amorphous Ga-Zn oxide (Ga:Zn = 1:2), Zn atom (neighbours O at 1.87, 1.96, 2.05 and 2.07 Å; nearest metal Ga at 2.89 Å; 2.5 Å from the defect) at interstitial H (charge +1; as a hydroxyl; nearest metals Zn at 2.5 Å, Zn at 2.5 Å, Zn at 2.5 Å, Zn at 2.8 Å and Zn at 2.8 Å) | LAK on r²SCAN geometries (remark: such values missed their lab check; a learned potential made the glass) | C_Q (e²qQ/h) of ⁶⁷Zn: -28.9 MHz | asymmetry parameter η of the electric field gradient tensor: 0.04
a-In-Zn-O (cation ratio In:Zn = 1:5), Zn atom (bonded to 4 O; 3.59 Å from the defect) at interstitial H (charge +1; as a hydroxyl; nearest metals Zn at 2.2 Å, Zn at 2.4 Å, Zn at 2.5 Å, Zn at 2.6 Å and Zn at 3.0 Å) | r2SCAN (remark: such values missed their lab check; a learned potential made the glass; includes a lasting rearrangement of the glass) | C_Q (e²qQ/h) of ⁶⁷Zn: -22.4 MHz | asymmetry parameter η of the electric field gradient tensor: 0.27